Calculations on Pd3TeS4Se in R3 with r2SCAN+rVV10 (remark: doubtful: it includes the strain energy of another functional's geometry) yield a heat of formation of -0.31 eV atom⁻¹.